Simulation summary

Hf2Zr2CN3 [C2/m], 2/2 superlattice by PET-OMAD-S (machine-learned potential) -> volume 12 Å³ per atom